DFT results

Task: estimate the GGA-PBEsol result for the (101̄0) facet of LaPd₂In intermetallic (P6₃/mmc) (slab thickness = 4.0 Å).
Answer: E_vac − EF 3.27 eV

Task: estimate the GGA-PBEsol result for the (001) facet of titanium nitride (slab thickness = 14.7 Å).
Answer: E_vac − EF 2.92 eV
Experiment gives TiN (Fm-3m) a work function of 4.5 eV.

Task: estimate the GGA-PBE result for a (010) film of TiMo (about 12 Å thick ({110} on the underlying cubic axes), with Al for the outermost Ti).
Answer: E_vac − EF 4.45 eV

Task: estimate the GGA-PBEsol result for the (100) facet of orthorhombic ruthenium diboride (slab thickness = 7.1 Å).
Answer: E_vac − EF 4.98 eV

Q: What does GGA-PBEsol give for the (100) facet of hafnium nitride Hf₄N₃ (I4/mmm) (slab thickness = 9.0 Å)?
A: The E_vac − EF is 2.86 eV.

Q: What does GGA-PBEsol give for the (100) facet of NbPSe (Immm) (slab thickness = 5.1 Å)?
A: The E_vac − EF is 4.55 eV.

Q: What does GGA-PBEsol give for the (10-10) surface of Co2Cu (P-3m1) (4.3 Å film)?
A: The E_vac − EF is 4.66 eV.

Q: What does GGA-PBEsol give for the (001) facet of IrRh₂Al₃ intermetallic (C2/m) (slab thickness = 6.3 Å)?
A: The E_vac − EF is 4.97 eV.

Q: What does GGA-PBE give for the (101̄0) facet of CGeSn₂ (P6₃mc) (slab thickness = 16.9 Å)?
A: The E_vac − EF is 4.70 eV.

Q: What does GGA-PBEsol give for a (001) surface slab of MoPt₂ intermetallic (~12 Å thick)?
A: The E_vac − EF is 5.57 eV.

Task: estimate the GGA-PBE result for the (110) facet of ScGa intermetallic (Pm3̄m) (slab thickness = 4.7 Å).
Answer: E_vac − EF 3.60 eV

Q: What does GGA-PBEsol give for Br_Te (next to 2 Mo and 1 W) in a sheet of tungsten molybdenum telluride WMoTe₄ (4.17% Br doping)?
A: The E_vac − EF is 3.68 eV.